- CoPt₃ (space group Pm3̄m, no. 221): PBE0 B0 225 GPa